Simulation summary

[r2SCAN with spin-orbit coupling in second variation] FeIrF6 (space group R-3): r2SCAN orbital moment on the atom with the largest magnetic moment = 0.035 Bohr magnetons
[r2SCAN with spin-orbit coupling in second variation] YCo4Ni (space group P6/mmm): r2SCAN orbital moment on the atom with the largest magnetic moment = 0.107 Bohr magnetons
[r2SCAN with spin-orbit coupling in second variation] FeOsCl8 (space group C2/c): r2SCAN orbital moment on the atom with the largest magnetic moment = 0.025 Bohr magnetons
[r2SCAN with spin-orbit coupling in second variation] Ir2MnAl (space group R-3m): r2SCAN orbital moment on the atom with the largest magnetic moment = 0.054 Bohr magnetons
[r2SCAN with spin-orbit coupling in second variation] ThMnSi (space group Pnma): r2SCAN orbital moment on the atom with the largest magnetic moment = -0.017 Bohr magnetons
[r2SCAN with spin-orbit coupling in second variation] FeNiPdPt (space group P4_2/mmc): r2SCAN orbital moment on the atom with the largest magnetic moment = 0.066 Bohr magnetons
[r2SCAN with spin-orbit coupling in second variation] K2AuCrF6 (space group P-3m1): r2SCAN orbital moment on the atom with the largest magnetic moment = -0.022 Bohr magnetons
[r2SCAN with spin-orbit coupling in second variation] FeBrF2 (space group P4/nmm): r2SCAN orbital moment on the atom with the largest magnetic moment = 0.045 Bohr magnetons
[r2SCAN with spin-orbit coupling in second variation] LaMnOsO6 (space group P312): r2SCAN orbital moment on the atom with the largest magnetic moment = -0.014 Bohr magnetons
[r2SCAN with spin-orbit coupling in second variation] WCo5P3 (space group Amm2): r2SCAN orbital moment on the atom with the largest magnetic moment = 0.056 Bohr magnetons
[r2SCAN with spin-orbit coupling in second variation] AuCrTe2 (space group R-3m): r2SCAN orbital moment on the atom with the largest magnetic moment = 0.046 Bohr magnetons